Simulation summary

Calculations on cobalt substituting for nickel in cubic Cu2Ni (space group Fm-3m, cubic) (sublattice concentration 1/8) with DFT-PBEsol (remark: doubtful: it includes the strain energy of another functional's geometry) yield an energy of substitution of 0.76 eV.
Calculations on orthorhombic titania (TiO2) (space group Pnma, orthorhombic) with DFT-PBE yield a computed band-gap energy of 3.13 eV. As measured, TiO2 (phase not stated) has a band gap of 3.2 eV (pure).
Calculations on K2Au3 (space group Immm) with optB86b-vdW yield a mean density of states in a window of roughly ±0.2 eV centred on E_F of 0.209 states/eV per atom.
With r2SCAN+rVV10, we obtain for triclinic AlInN10Sc6Y2 (space group P1, triclinic) a hole effective mass (harmonic mean over directions) of 0.549 m0.
Calculations on ZrN (space group P63/mmc) with DFT-PBE yield a mean density of states in a window of roughly ±0.4 eV centred on E_F of 0.298 states/eV per atom.
With PBE+D3(BJ), we obtain for orthorhombic MoS8Ti2W (space group Pmm2, orthorhombic) a computed band-gap energy of 0.00 eV.
With DFT-PBE, we obtain for a neutral silver vacancy in cubic Ag4LiMg3 (space group Im-3m, cubic) (simulation box of 32 atoms) a mean density of states in a window of roughly ±0.4 eV centred on E_F of 0.309 states/eV per atom.
With DFT-PBEsol, we obtain for the (100) surface of WMo5 (space group P2/m) (8.1 Å film) a mean distance to the closest neighbouring atom of 2.561 Å, a film thickness (nucleus to nucleus) of 6.717 Å and a shortest interatomic distance d_min of 2.446 Å.
Calculations on hexagonal Ag3As2Ca3P (space group P-62m, hexagonal) with DFT-PBE yield an atomic volume of 21.3 Å^3/atom.
Calculations on a (110)-oriented surface of chalcopyrite copper gallium selenide (space group I-42d, tetragonal) (4.0 Å thick) with PBE+D3 yield an IP of 5.36 eV.
Calculations on antimony substituting for selenium in hexagonal NbS2Se2W (space group P-6m2, hexagonal) (sublattice concentration 1/8) with PBE+D3(BJ) yield an a-axis lattice constant of 3.288 Å, a unit-cell parameter c of 12.26 Å, a mean distance between the dopant and its 3 nearest neighbours of 2.811 Å and a per-atom volume change ΔV/V_0 of -0.240 %.
Calculations on a (010)-oriented surface of orthorhombic MoW4 (space group Fmmm, orthorhombic) (4.5 Å thick) with DFT-PBE yield a work function of 4.57 eV.
With DFT-PBE, we obtain for cubic NbSe8TaTl6 (space group P-43m, cubic) a ΔH_mix relative to Tl3NbSe4 (I-43m) and Tl3TaSe4 (I-43m) of 0.040 meV/atom.
With DFT (LDA), we obtain for zinc substituting for gallium in a sheet of gallium(II) selenide (GaSe) (sublattice concentration 1/18) (remark: doubtful) a net magnetic moment of the simulation cell (spin only) of 0.000 μ_B and a largest atomic spin magnetic moment of 0.000 μ_B.
With revPBE, we obtain for a (100)-oriented surface of orthorhombic PdPtSi2 (space group Pmn2_1, orthorhombic) (5.4 Å thick) a mean density of states in a window of roughly ±0.2 eV centred on E_F of 0.416 states/eV per atom.
Calculations on the (100) surface of monoclinic CoGe (space group C2/m) (17.1 Å film) with DFT-PBEsol yield a work function of 4.57 eV.
Calculations on monoclinic AuNiPdPt (space group Cm, monoclinic) with DFT-PBE yield a D_calc of 15.29 g/cm3, a mean distance to the closest neighbouring atom of 2.679 Å, an a-axis lattice constant of 5.495 Å, a b of 9.178 Å, a unit-cell parameter c of 5.480 Å and an interaxial angle β in the conventional cell of 118.9 deg.
With PW91, we obtain for a (100)-oriented surface of orthorhombic O4RuW (space group Cmmm, orthorhombic) (10.2 Å thick) (remark: doubtful: it includes the strain energy of another functional's geometry) a surface energy σ of 1.51 J/m².
Calculations on anti-K2NiF4-type Ca4OP2 with PBEsol0 yield a computed smallest valence-to-conduction band gap at the same k-point of 2.955 eV.
Calculations on orthorhombic AlInN5Sc3 (space group Imm2, orthorhombic) with DFT-PBE yield an atomic volume of 11.3 Å^3/atom.
With PET-OMAD-S (machine-learned potential), we obtain for a neutral carbon self-interstitial in cubic dititanium carbide (24-atom host supercell, C-rich regime) an E_f of -2.01 eV.
With PBE+D4+U, we obtain for cubic europium(II) oxide (EuO) (space group Fm-3m, cubic) (remark: doubtful) a mean density of states in a window of roughly ±0.4 eV centred on E_F of 0.134 states/eV per atom and a spin polarisation near the Fermi level of 96.16 %.
With DFT-PBEsol, we obtain for tetragonal Br4CdF2Zn2 (space group I4/mmm, tetragonal) an E_form of -1.26 eV atom⁻¹.
Calculations on a (10-10)-oriented surface of 2H-zinc(II) selenide (3.5 Å thick) with PBEsol+D3(BJ) (remark: doubtful: it includes the strain energy of another functional's geometry) yield a surface energy σ of 0.61 J/m². Experimentally, ZnSe (F-43m) has a surface energy of 0.6 J/m² ((110) face, fracture energy, fracture experiments).